Calculated properties

amorphous InGaZnO_x (In/Ga/Zn molar ratio 3/2/1), O atom (bonded to 3 In and 1 Ga at 1.88 to 2.53 Å), defect-free, quenched sample 4 by HSE06 on r2SCAN geometries (remark: such values missed their lab check; a learned potential made the glass) -> quadrupole coupling C_Q of ¹⁷O 2.09 MHz
amorphous In-Ga oxide (In:Ga = 1:5), O atom (neighbours Ga at 1.85 Å (which has 4 O), Ga at 1.87 Å (3 O), Ga at 1.92 Å (4 O); 2.62 Å from the defect) at an O vacancy holding two H (charge 0; as two H on metals; the missing O was bonded to 3 Ga; nearest metals Ga at 1.9 Å, Ga at 2.0 Å, Ga at 2.1 Å, Ga at 3.7 Å and Ga at 3.9 Å) by HSE06 on r2SCAN geometries (remark: such values missed their lab check; a learned potential made the glass) -> quadrupole coupling C_Q of ¹⁷O 5.68 MHz, field-gradient asymmetry η 0.25
amorphous In-Ga-Zn oxide (In:Ga:Zn = 1:2:1), O atom (bonded to 2 Ga and 1 Zn; 2.93 Å from the defect) at an O vacancy (charge +2; the missing O was bonded to 2 Ga and 1 Zn; nearest metals Zn at 2.1 Å, Ga at 2.3 Å, Ga at 2.9 Å, Ga at 3.0 Å and Zn at 3.7 Å) by HSE06 on r2SCAN geometries (remark: such values missed their lab check; a learned potential made the glass) -> quadrupole coupling C_Q of ¹⁷O 5.26 MHz
amorphous Ga-Zn oxide (Ga:Zn = 1:2), O atom (bonded to 1 Ga and 3 Zn; 2.62 Å from the defect) at interstitial H (charge -1; as H on metal; nearest metals Zn at 1.6 Å, Zn at 2.0 Å, Zn at 2.7 Å, Zn at 2.9 Å and Zn at 3.0 Å) by r²SCAN (remark: such values missed their lab check; a learned potential made the glass; usually not the lowest form at this charge; includes a lasting rearrangement of the glass) -> quadrupole coupling C_Q of ¹⁷O -2.43 MHz, field-gradient asymmetry η 0.88
amorphous In-Ga-O with In:Ga = 1:2, O atom (bonded to 3 Ga; 2.85 Å from the defect) at an O vacancy holding one H (charge -1; as H on metal; the missing O was bonded to 2 In and 1 Ga; nearest metals In at 1.9 Å, In at 1.9 Å, Ga at 1.9 Å, In at 3.3 Å and Ga at 3.5 Å) by r²SCAN (remark: such values missed their lab check; a learned potential made the glass; metals trap two of the electrons, and in HSE06 such forms are almost never as stable as charge +1) -> quadrupole coupling C_Q of ¹⁷O 4.75 MHz, field-gradient asymmetry η 0.71
amorphous InGaZnO_x (In/Ga/Zn molar ratio 2/3/1), O atom (bonded to 1 In, 1 Ga and 1 Zn; 2.59 Å from the defect) at interstitial H (charge -1; as H on metal; nearest metals Ga at 1.6 Å, In at 2.0 Å, Zn at 3.0 Å, Ga at 3.1 Å and In at 3.5 Å) by r²SCAN (remark: such values missed their lab check; a learned potential made the glass; usually not the lowest form at this charge; includes a lasting rearrangement of the glass) -> quadrupole coupling C_Q of ¹⁷O 4.45 MHz, field-gradient asymmetry η 0.51
amorphous In-Zn-O with In:Zn = 1:2, O atom (bonded to 2 In and 2 Zn at 1.97 to 2.27 Å), defect-free, quenched sample 5 by r²SCAN (remark: such values missed their lab check; a learned potential made the glass) -> quadrupole coupling C_Q of ¹⁷O 3.24 MHz, field-gradient asymmetry η 0.47
amorphous InGaZnO_x (In/Ga/Zn molar ratio 1/3/6), O atom (bonded to 1 In, 1 Ga and 2 Zn; 3.19 Å from the defect) at an O vacancy (charge +2; the missing O was bonded to 3 In and 1 Zn; nearest metals Zn at 2.4 Å, In at 2.4 Å, In at 2.5 Å, In at 2.7 Å and In at 2.9 Å) by r²SCAN (remark: such values missed their lab check; a learned potential made the glass; includes a lasting rearrangement of the glass) -> quadrupole coupling C_Q of ¹⁷O -1.34 MHz, field-gradient asymmetry η 0.57
amorphous In-Zn-O with In:Zn = 5:1, O atom (bonded to 2 In and 1 Zn; to 3 In and 1 Zn without the defect; 1.68 Å from the defect) at interstitial H (charge -1; as a hydroxyl; nearest metals Zn at 2.4 Å, In at 2.6 Å, In at 2.9 Å, In at 3.0 Å and In at 3.0 Å) by LAK on r2SCAN geometries (remark: such values missed their lab check; a learned potential made the glass; the structure isn't a minimum in HSE06; it may ionize in a larger cell; metals trap two of the electrons, and in HSE06 such forms are almost never as stable as charge +1; includes a lasting rearrangement of the glass) -> quadrupole coupling C_Q of ¹⁷O -2.61 MHz
amorphous Ga-Zn oxide (Ga:Zn = 2:1), O atom (bonded to 3 Ga; 3.33 Å from the defect) at interstitial H (charge +1; as a hydroxyl; nearest metals Ga at 2.4 Å, Zn at 2.5 Å, Ga at 2.6 Å, Ga at 3.0 Å and Ga at 3.1 Å) by r²SCAN (remark: such values missed their lab check; a learned potential made the glass) -> quadrupole coupling C_Q of ¹⁷O 6.06 MHz, field-gradient asymmetry η 0.51
amorphous In-Ga-Zn oxide (In:Ga:Zn = 5:1:6), O atom (bonded to 1 In, 1 Ga and 1 Zn at 1.80 to 2.08 Å), defect-free, quenched sample 5 by r²SCAN (remark: such values missed their lab check; a learned potential made the glass) -> quadrupole coupling C_Q of ¹⁷O 4.61 MHz, field-gradient asymmetry η 0.28
amorphous In-Ga oxide (In:Ga = 1:1), O atom (bonded to 2 In and 1 Ga; 3.59 Å from the defect) at interstitial H (charge +1; as a hydroxyl; nearest metals Ga at 2.4 Å, Ga at 2.5 Å, Ga at 2.5 Å, Ga at 2.6 Å and In at 3.2 Å) by HSE06 on r2SCAN geometries (remark: such values missed their lab check; a learned potential made the glass) -> quadrupole coupling C_Q of ¹⁷O 3.80 MHz
amorphous InGaZnO_x (In/Ga/Zn molar ratio 3/1/1), O atom (bonded to 2 In and 2 Zn at 1.94 to 2.40 Å), defect-free, quenched sample 8 by r²SCAN (remark: such values missed their lab check; a learned potential made the glass) -> quadrupole coupling C_Q of ¹⁷O 2.96 MHz, field-gradient asymmetry η 0.10
amorphous InGaZnO$_{4}$ with a low mass density of 4.75 g cm⁻³, O atom (neighbours In at 2.08 Å (which has 4 O), In at 2.09 Å (5 O), In at 2.13 Å (3 O); 2.43 Å from the defect) at an O vacancy (charge 0; the missing O was bonded to 2 In and 1 Ga; nearest metals In at 1.5 Å, Ga at 1.7 Å, Zn at 2.5 Å, In at 2.7 Å and Ga at 3.0 Å) by r²SCAN (remark: such values missed their lab check; a learned potential made the glass; includes a lasting rearrangement of the glass) -> quadrupole coupling C_Q of ¹⁷O 5.61 MHz, field-gradient asymmetry η 0.37
amorphous InGaZnO_x (In/Ga/Zn molar ratio 1/4/1), O atom (bonded to 2 Ga and 1 Zn; 3.55 Å from the defect) at interstitial H (charge -1; as a hydroxyl; nearest metals Zn at 2.4 Å, Ga at 2.4 Å, Ga at 2.4 Å, Ga at 2.5 Å and Ga at 2.7 Å) by r²SCAN (remark: such values missed their lab check; a learned potential made the glass; metals trap two of the electrons, and in HSE06 such forms are almost never as stable as charge +1; includes a lasting rearrangement of the glass) -> quadrupole coupling C_Q of ¹⁷O 4.07 MHz, field-gradient asymmetry η 0.12
amorphous In-Ga oxide (In:Ga = 2:1), O atom (bonded to 2 In and 1 Ga; 2.90 Å from the defect) at interstitial H (charge +1; as a hydroxyl; nearest metals Ga at 2.3 Å, In at 2.4 Å, Ga at 2.6 Å, In at 3.0 Å and In at 3.4 Å) by r²SCAN (remark: such values missed their lab check; a learned potential made the glass) -> quadrupole coupling C_Q of ¹⁷O 5.68 MHz, field-gradient asymmetry η 0.79
amorphous Ga-Zn-O with Ga:Zn = 1:5, O atom (bonded to 4 Zn at 1.95 to 2.01 Å), defect-free, quenched sample 3 by r²SCAN (remark: such values missed their lab check; a learned potential made the glass) -> quadrupole coupling C_Q of ¹⁷O -2.59 MHz, field-gradient asymmetry η 0.27
amorphous In-Zn-O with In:Zn = 2:1, O atom (bonded to 3 In and 1 Zn; 3.98 Å from the defect) at interstitial H (charge -1; as H on metal; nearest metals In at 1.9 Å, In at 2.0 Å, Zn at 2.9 Å, In at 3.1 Å and In at 3.1 Å) by HSE06 on r2SCAN geometries (remark: such values missed their lab check; a learned potential made the glass; usually not the lowest form at this charge) -> quadrupole coupling C_Q of ¹⁷O -2.66 MHz
amorphous InGaZnO_x (In/Ga/Zn molar ratio 1/3/2), O atom (bonded to 1 In, 1 Ga and 2 Zn; 2.87 Å from the defect) at interstitial H (charge +1; as a hydroxyl; nearest metals Ga at 2.4 Å, Zn at 2.6 Å, In at 3.0 Å, Ga at 3.1 Å and Zn at 3.3 Å) by LAK on r2SCAN geometries (remark: such values missed their lab check; a learned potential made the glass) -> quadrupole coupling C_Q of ¹⁷O 1.55 MHz
amorphous-phase Ga$_{2}$O$_{3}$, O atom (bonded to 3 Ga; 3.10 Å from the defect) at an O vacancy holding one H (charge +1; as H on metal; the missing O was bonded to 3 Ga; nearest metals Ga at 1.9 Å, Ga at 1.9 Å, Ga at 2.2 Å, Ga at 3.2 Å and Ga at 3.4 Å) by HSE06 on r2SCAN geometries (remark: such values missed their lab check; a learned potential made the glass) -> quadrupole coupling C_Q of ¹⁷O 5.23 MHz
amorphous InGaZnO_x (In/Ga/Zn molar ratio 2/1/3), O atom (bonded to 1 In, 1 Ga and 2 Zn; 3.21 Å from the defect) at an O vacancy (charge 0; the missing O was bonded to 2 In, 1 Ga and 1 Zn; nearest metals In at 2.3 Å, In at 2.4 Å, Zn at 2.5 Å, Ga at 3.0 Å and Zn at 3.2 Å) by HSE06 on r2SCAN geometries (remark: such values missed their lab check; a learned potential made the glass) -> quadrupole coupling C_Q of ¹⁷O -3.43 MHz
amorphous Ga-Zn-O with Ga:Zn = 5:1, O atom (bonded to 2 Ga and 1 Zn; 2.32 Å from the defect) at an O vacancy with two H 2.7 and 4.2 Å away (charge +2; as one H on metal and a hydroxyl; the missing O was bonded to 3 Ga; the metals nearest to the vacant site are Ga at 2.0 Å, Ga at 2.1 Å, Ga at 2.4 Å, Ga at 2.8 Å and Ga at 3.4 Å) by LAK on r2SCAN geometries (remark: such values missed their lab check; a learned potential made the glass) -> quadrupole coupling C_Q of ¹⁷O 5.98 MHz
amorphous InGaZnO_x (In/Ga/Zn molar ratio 4/2/3), O atom (bonded to 2 In and 1 Zn; 2.38 Å from the defect) at an O vacancy with one H 3.5 Å away (charge -1; as H on metal; the missing O was bonded to 3 In and 1 Zn; the metals nearest to the vacant site are In at 1.9 Å, In at 2.2 Å, In at 2.2 Å, In at 2.4 Å and Zn at 2.9 Å) by HSE06 on r2SCAN geometries (remark: such values missed their lab check; a learned potential made the glass; it may ionize in a larger cell; metals trap two of the electrons, and in HSE06 such forms are almost never as stable as charge +1) -> quadrupole coupling C_Q of ¹⁷O 5.34 MHz
amorphous InGaZnO_x (In/Ga/Zn molar ratio 5/1/3), O atom (bonded to 1 In, 1 Ga and 1 Zn; 3.61 Å from the defect) at interstitial H (charge +1; as a hydroxyl; nearest metals In at 2.5 Å, In at 2.6 Å, Zn at 2.6 Å, In at 2.7 Å and Zn at 2.7 Å) by HSE06 on r2SCAN geometries (remark: such values missed their lab check; a learned potential made the glass) -> quadrupole coupling C_Q of ¹⁷O 5.58 MHz